Simulation summary

[r2SCAN] LaGe2 [Cmcm]: cell volume per atom = 25.0 Å3/atom